First-principles data

Compound & Case & Theory & Remark & Cl-P bond distance [Å] & Height z (z = 0 at the top heavy atom of the adsorbate-free surface) [Å] \\
\hline
bare Ge(100), with buckled dimers (p(2×2)) & Cl atom (in Cl2P; bonded to P; one of 2 alike) of reacted PCl3 (split into Cl2P (on Ge) and Cl (on Ge)), coverage 0.78 per nm² & r2SCAN+rVV10 & other products may be lower & 2.09 & 1.2 \\